First-principles data

ZnSiN₂ in R3m, (112̄0) surface plane, 7.6 Å thick film | HSE06@PBE | ionization energy 6.5 eV